First-principles data

Crystal & Space group & Case & Method & Volume [Å³ per atom] \\
\hline
RuCu$_2$O$_4$ & Imm2 & - & DFT-r2SCAN & 10.6 \\
BiSnBa & P$\bar{6}$m2 & nonmagnetic calculation & DFT-r2SCAN & 38.6 \\
Ni$_4$Sb$_5$Te$_9$ & C2/m & nonmagnetic calculation & r2SCAN+rVV10 & 25.3 \\
Mo$_4$AlLiO$_8$ & Pmc2$_1$ & - & r2SCAN+U & 11.6 \\